r2SCAN meta-GGA gives Pr2Os3B5 (C2) a ΔEf of -0.29 eV per atom.